formula; symmetry; system; method; remark; surface energy σ [J/m^2]; lab value
orthorhombic CuS; Cmcm, No. 63; (001) facet, thickness t = 5.5 Å; PET-OMAD-S (machine-learned potential); -; 0.74; -
In₃GaP₄; Cm, No. 8; (010) facet, thickness t = 10.2 Å; PBE+D3; doubtful: it includes the strain energy of another functional's geometry; 0.77; -
SrAg4Sb2; R-3m; (10-10) surface, 5.4 Å film; DFT-PBEsol; -; 0.80; -
CdAs; Pbca, No. 61; (010) facet, thickness t = 11.7 Å; PET-OMat-S (machine-learned potential); -; 0.43; -
IrSbTe; Pca2₁, No. 29; (100) facet, thickness t = 12.8 Å; DFT-PBE; doubtful: it includes the strain energy of another functional's geometry; 1.15; -
Nb₃Co₈; C2/m, No. 12; (100) facet, thickness t = 4.0 Å; SevenNet-0 (machine-learned potential); -; 2.36; -
Al2GaP2As; P3m1; (11-20) surface, 5.9 Å film; PBEsol+D3(BJ); doubtful: it includes the strain energy of another functional's geometry; 1.22; -
Nb2Mn; P-3m1; (0001) surface, 5.7 Å film; DFT-PBE; doubtful; 2.15; -
MgCu2O3; Pmmn; (100) surface, 4.0 Å film; DFT (LDA); doubtful: it includes the strain energy of another functional's geometry; 1.47; -
ScZrCu₂; P4/mmm, No. 123; (110) facet, thickness t = 9.0 Å; MACE-MPA-0 (machine-learned potential); -; 1.25; -
Cu₄Zn; I4/m, No. 87; (110) facet, thickness t = 8.2 Å; r2SCAN+D4; doubtful: it includes the strain energy of another functional's geometry; 2.06; -
B20 RuGe; P213; (001) surface, 12.2 Å film; TPSS; doubtful: it includes the strain energy of another functional's geometry; 1.85; -
InGa₅P₆; Cm, No. 8; (010) facet, thickness t = 11.7 Å; DFT-r2SCAN; doubtful: it includes the strain energy of another functional's geometry; 0.87; -
stishovite (SiO₂); -; (110) facet, thickness t = 6.0 Å; PET-MAD-S 1.6 (machine-learned potential); -; 1.07; SiO2 (phase not stated): mean surface energy = 0.2577 J/m² (powder, filler surface in air, sum of dispersion and polar components, gravimetric wetting measurement)
PdTe₂; Pa3̄, No. 205; (111) facet, thickness t = 7.6 Å; MACE-MPA-0 (machine-learned potential); -; 0.43; -
Mg3Zn2O5; I4/mmm; (110) surface, 4.2 Å film; WC; doubtful: it includes the strain energy of another functional's geometry; 1.07; -